Simulation summary

When oxygen-site carbon neighboring hafnium-site tin (C$_{\mathrm{O}}$–Sn$_{\mathrm{Hf}}$) in monoclinic HfO$_{2}$ (charge -1, spin 1/2, on the O site with 4 Hf at a mean 2.20 Å, about C1 symmetry, nucleus: Sn with 5 O at 2.05 to 2.34 Å and 1 C at 2.06 Å, part of the defect, 2.06 Å from the atom with the most spin) is calculated with PBEsol on HSE06 geometries (remark: this charge is never the stable one), the spin density integrated over the atom's Voronoi cell is -0.005 electrons.

We ran RPBE//r2SCAN+rVV10 on the etch step (*O)3Si(NH2) + H2O(g) → (*O)2Si(NH2)(OH) + *OH (H2O breaking the Si-O back bond) on α-cristobalite SiO$_{2}$(101) slab terminated by 4.9 single Si–OH groups per nm² of surface (lateral cell size: 1.63 nm²) (remark: not checked against measurements) and found that its adsorption energy E$_{ads}$ before reaction (negative = exothermic) is -0.43 eV.

We ran LAK with a full core hole on r2SCAN geometries on an O atom (neighbours Ga at 1.88 Å (which has 5 O), Ga at 2.01 Å (6 O), In at 2.17 Å (6 O), In at 2.34 Å (6 O); 2.69 Å from the defect) at an O vacancy (charge +2; the missing O was bonded to 1 In and 2 Ga; nearest metals Ga at 2.1 Å, In at 2.1 Å, Ga at 2.2 Å, Ga at 2.6 Å and Ga at 3.4 Å) in non-crystalline In-Ga oxide of metal composition In:Ga = 1:2 (smeared by 1 eV, energy axis anchored to the peak position measured for ZnO) (remark: not checked against measurements; a learned potential made the glass) and found that its cross section at the 1st of 3 maxima in the O K-edge NEXAFS spectrum is 1.14 Mb, its oxygen K-edge photoabsorption cross section at peak 2 of 3 is 0.60 Mb and its O K-edge XANES peak cross-section (peak 3 of 3) is 0.62 Mb.

When Si(111) (top Si atoms each bonded to one OH) after replacing 2.6 OH/nm² with Cl (in-plane supercell area: 1.15 nm2) is calculated with r2SCAN+rVV10, the mean Bader charge before modification of surface Si bonded to 1 Cl of the added atoms is 0.88 e, the post-modification mean Bader charge of surface Si bound to 1 added Cl is 0.53 e, the avg. Si-Si back bond length, surface before modification, intact bonds, surface Si with 1 added Cl is 2.351 Å and the ⟨d(Si–Si)⟩ of the intact back bonds after modification for surface Si bonded to 1 of the added Cl atoms is 2.344 Å.

When an O atom (neighbours In at 2.06 Å (which has 4 O), In at 2.07 Å (4 O), In at 2.17 Å (6 O); 2.48 Å from the defect) at an O vacancy (charge +2; the missing O was bonded to 3 In; nearest metals In at 2.1 Å, In at 2.2 Å, In at 2.4 Å, Ga at 3.2 Å and In at 3.3 Å) in amorphous InGaZnO4 (1 eV broadening, energy scale calibrated to ZnO's measured peak) is calculated with LAK with a full core hole on r2SCAN geometries (remark: not checked against measurements; a learned potential made the glass), the cross section at the 1st of 2 maxima in the O K-edge NEXAFS spectrum is 1.05 Mb and the oxygen K-edge photoabsorption cross section at peak 2 of 2 is 0.68 Mb.

We ran r2SCAN ΔSCF on r2SCAN+rVV10 geometries on an O atom (bonded to H and P; donating an H bond to O; O-P 1.53 Å) of intact adsorbed BuPO3H2 on hydroxylated anatase TiO$_{2}$(001) surface (4.7 terminal OH/nm²) (surface coverage 0.78 nm⁻²) (remark: its lab check passed, but had no case like this; the real surface's full reconstruction is left out) and found that its O 1s core-level binding energy (CLBE, from the surface's pre-adsorption vacuum level, aligned to one measured peak) is 537.91 eV, its ΔBE(O 1s) vs. the substrate peak is 2.26 eV, its ΔBE_initial(O 1s) vs. substrate peak is 0.16 eV and its core-hole screening contribution to the O 1s BE shift relative to the substrate signal is 2.10 eV.

We ran DFT-r2SCAN on an In atom (bonded to 5 O; to 6 O without the defect; 2.59 Å from the defect) at an O vacancy holding two H (charge +2; as one H on metal and a hydroxyl; the missing O was bonded to 2 In and 2 Zn; nearest metals Zn at 2.2 Å, In at 2.2 Å, Zn at 2.3 Å, In at 2.6 Å and In at 2.9 Å) in non-crystalline In-Zn oxide of metal composition In:Zn = 2:1 (remark: such values missed their lab check, which had only other elements; a learned potential made the glass; includes a lasting rearrangement of the glass; the sign means little, as η is near 1) and found that its indium-115 quadrupolar coupling C_Q is -240 MHz and its quadrupolar asymmetry parameter η$_{Q}$ is 0.99.

We ran r2SCAN+rVV10 on Pca2₁ HfO$_{2}$ with 12.5% Y on cation sites, compensated by vacancies on 3.12% of O sites ((001) film, in-plane biaxial strain +2%, a single quasi-random Hf$_{28}$Y$_{4}$O$_{62}$ configuration) and found that its volume/cation is 34.82 Å³, its mean polar shift of the anions from ideal fluorite positions is 0.232 Å and its average in-plane stress (positive = tensile, negative = compressive) is 7.7 GPa.

We ran rev-vdW-DF2 with HSE06 band edges on magnesium-site bismuth (Bi$_{\mathrm{Mg}}$) in tetragonal ordered Mg$_{0.5}$Zn$_{0.5}$Se [P$\bar{4}$m2] (atomically ordered alloy, each species in equilibrium with its pure elemental phase) (remark: not checked against measurements) and found that its formation energy with the Fermi level at midgap is 2.98 eV and its defect charge state q (E$_{F}$ at midgap) is 1 e.

We ran r2SCAN ΔSCF on HSE06 geometries on an O atom (bonded to 2 Zn at 1.88 Å and 1 In at 2.09 Å; 2.9 Å from the defect's centre; 1.2 Å into the amorphous InGaZnO4 from the interface) at an O vacancy with added H (charge +1; 0.1 Å into the amorphous SiO2 from the interface) in a stack of a-SiO$_{2}$ on a-InGaZnO$_{4}$ (model 2) (remark: atoms' shifts narrowly missed their lab check; one small model of the interface; includes a wider rearrangement of the stack) and found that its E$_{B}$(O 1s, with defect) − E$_{B}$(O 1s, same atom without defect) is 0.26 eV.

We ran DFT-HSE06 on S on N's site next to Sc on Al's site in wurtzite AlN [P63mc] (charge 0, spin 1/2, about Cs symmetry, nucleus: S with 3 Al at 2.19 Å and 1 Sc at 2.39 Å, part of the defect, 2.39 Å from the atom with the most spin) (remark: the isotropic part lacks core polarization) and found that its ³³S A-tensor eigenvalue with the smallest absolute value is -11.4 MHz, its ³³S principal hyperfine coupling constant of intermediate magnitude is -11.6 MHz and its largest-magnitude principal component of A(³³S) is -12.9 MHz.

We ran r2SCAN ΔSCF on a Ga atom (neighbours O at 1.83, 1.89, 1.95 and 2.08 Å; H at 1.79 Å; nearest metal In at 3.06 Å; 1.79 Å from the defect) at an O vacancy holding one H (charge +1; as H on metal; the missing O was bonded to 1 In, 1 Ga and 1 Zn; nearest metals Ga at 1.8 Å, In at 2.1 Å, Zn at 2.3 Å, Ga at 3.1 Å and In at 3.7 Å) in amorphous indium gallium zinc oxide with an atomic ratio of In:Ga:Zn = 3:2:1 (remark: not checked against measurements; a learned potential made the glass; without the cell's charged background, about 0.2 eV higher per unit of positive charge) and found that its Ga 2p core-level shift (CLS) from the mean Ga binding energy in the pristine film is 0.43 eV.

When the gas-phase silylation Ni(CH2CHCH2)Cp + SiHCl3 → Ni(SiCl3)Cp + CH3CHCH2 is calculated with ωB97M-V//ωB97X-D3(BJ) (remark: not checked against measurements), the ΔH‡ (298 K, triplet path, vs. separated reactants) is 90.0 kJ/mol.

We ran DFT-r2SCAN on GaSb (F-43m) with Sc on 3.12% of the Ga sites (5.5×10²⁰ cm⁻³) (periodic array of neutral dopants, at the undoped r2SCAN+rVV10 lattice, no spin-orbit coupling) (remark: the same calculation in HSE06 missed its lab check) and found that its calculated dopant-induced band-gap change ΔE$_{g}$ between host-derived band edges is 0.130 eV.

When an O vacancy near the interface of SiO2 on Si3N4 (model 2) (a-SiO$_{2}$ side, 5.4 Å from interface 1, site with 2 Si nearest neighbors) is calculated with DFT-r2SCAN (remark: one site in one model; the carrier is trapped on other atoms nearby; its rebonding leaves an atom further out short of a bond; the same calculation in HSE06 missed its lab check), the U_eff = E(q+1) + E(q−1) − 2E(q) at q = +1 is -0.82 eV.

We ran rev-vdW-DF2//r2SCAN+rVV10 on the reaction In(CH3)3(g) + H* → In(CH3)2* + CH4(g) (exchange with a surface group; the molecule's C atom bonds to the surface group's H atom, and the rest of the molecule stays on the surface) at a surface In atom on H-covered InN(0001) surface (H adatoms at 0.75 per surface atom, 1.30 nm² cell) (remark: not checked against measurements; a carrier lies partly on the slab's underside; other bonds change too) and found that its activation barrier from the start of the path is 1.41 eV and its energy of the transition state above the separated reactants is 0.07 eV.

We ran DFT-r2SCAN on an O atom (bonded to 2 In and 2 Zn; 2.52 Å from the defect) at an O vacancy holding two H (charge 0; as two H on metals; the missing O was bonded to 3 In and 1 Zn; nearest metals In at 2.0 Å, Zn at 2.3 Å, In at 2.5 Å, In at 2.5 Å and Zn at 2.6 Å) in amorphous indium gallium zinc oxide with an atomic ratio of In:Ga:Zn = 2:1:3 (remark: such values missed their lab check; a learned potential made the glass) and found that its NQCC C_Q for ¹⁷O is -2.12 MHz and its quadrupolar asymmetry parameter η$_{Q}$ is 0.12.

We ran ωB97X-D3(BJ) on gaseous Co(CO)2(NO)(SMe2)⁻ (doublet, in loosely held pieces, anion of: dicarbonyl(dimethyl sulfide)(nitrosyl)cobalt) and found that its zero-point energy correction is 2.711 eV.

We ran r2SCAN-D4/SMD//B3LYP-D4 on the Ge(OH)$_{3}$-GeH$_{3}$/H2O etch reaction (germanium cluster model, Ge-Ge bond breaking, NH$_{3}$-assisted, aqueous) (microsolvated by 3 extra waters, 1 mol/L etchant, associative route) (remark: this method missed its lab check; the change with temperature is unreliable; ωB97M-V's barriers for Ge and SiGe are far above those from measured etch rates) and found that its log10 k (Eyring, per bond, k in s⁻¹, 80 °C, 1 M etchant) is -2.7.

When the reaction AlH3(N(CH3)3)* → AlH2(N(CH3)3)* + H* on Al-terminated Al3Ti(110) precovered with 7.1 Br per nm² (periodic surface cell of 1.4 square nanometres) is calculated with rev-vdW-DF2 (remark: this method missed its lab check on clean surfaces' barriers; the surface itself rearranges; an adsorbed state may be short-lived; the layer has a lower arrangement that the search missed; the layer rearranges into a higher form than its reference, and a lower one may exist; the search may have missed a lower arrangement of the layer; may include a further rebuilding of the surface), the E$_{a}$ from the adsorbed reactant is 0.58 eV.

We ran LC-ωPBE-D3(BJ)/SMD//B3LYP-D4 on the reaction of HBr with Al(OH)$_{2}$(H$_{2}$O)–NH$_{2}$ (model compound for AlN) that cleaves the Al–N linkage in aqueous solution (pathway with the new ligand coordinating to the metal first, 3 additional explicit waters, preformed etchant complex at 1 mol/L) (remark: this method missed its lab check; the change with temperature is unreliable; the metal has fewer neighbors than in many solids, so may react far more easily than its film; the metal may hold too few waters; ωB97M-V's barriers on metals are below measured ones) and found that its base-10 logarithm of the per-bond Eyring rate in s⁻¹ at 80 °C and a pre-associated etchant concentration of 1 mol L⁻¹ is 4.9.

When N(CH$_{3}$)$_{2}$ adsorbed on the θ-phase CuAl$_{2}$ (101) surface, Al/Cu-terminated (periodic surface cell of 1.41 square nanometres) is calculated with r2SCAN+rVV10//rev-vdW-DF2 (remark: not checked against measurements; the surface itself rearranges), the Ē_f per adsorbate (θ = 5.0 nm⁻², zero of energy: CH$_{4}$(g), NH$_{3}$(g), H$_{2}$(g)) is 1.37 eV and the Ē_f per adsorbate (θ = 5.7 nm⁻², zero of energy: CH$_{4}$(g), NH$_{3}$(g), H$_{2}$(g)) is 1.58 eV.

We ran PBE0-D3(BJ)/SMD//B3LYP-D4 on the breaking of the P–O linkage by H$_{3}$PO$_{4}$ in water for phosphosilicate glass modeled as the PO(OH)$_{2}$-OPO(OH)$_{2}$ cluster (microsolvated by 3 extra waters, 1 mol/L etchant, associative route) (remark: this method missed its lab check) and found that its relative Gibbs energy of the pre-reactive complex (25 °C, separated reactants as zero) is -40.9 kJ/mol, its ΔG‡(TS1) vs. separated reactants (P–O formation + H transfer, 25 °C) is 72.2 kJ/mol, its relative Gibbs energy of the intermediate adduct (25 °C, separated reactants taken as zero) is 64.9 kJ/mol, its Gibbs free energy of TS2 (P–O bond cleavage with H transfer) relative to the separated reactants at 25 °C is 60.7 kJ/mol and its Gibbs free energy of the product complex relative to the separated reactants at 25 °C is -34.5 kJ/mol.

When initially clean rutile GeO$_{2}$(110) with 3.7 adsorbed HF molecules per nm² (in-plane supercell area: 1.07 nm2) is calculated with HSE06//r2SCAN+rVV10 (remark: sensitive to the slab's thickness), the vacuum-referenced VBM of the slab's upper half is -9.05 eV and the LUMO level of the upper half of the slab relative to vacuum is -4.62 eV.